Simulation summary

Task: estimate the DFT (r2SCAN) result for an O3≡Si• dangling bond near the SiO2/Si(110) interface (4.3 Å into the amorphous SiO2 from interface 2) (remark: one site in one model; shallow levels aren't counted).
Answer: stable charge state at the Si VBM 1 e and stable charge q with the Fermi energy at the bottom of the Si conduction band 0.00 e